DFT results

When Bi2Te3 (R-3m) is measured, the smallest direct gap is 0.18 eV. optB88-vdW predicts that trigonal Bi2Te3 (dibismuth tritelluride) (P-3c1, trigonal) has a calculated smallest direct gap of 0.62 eV.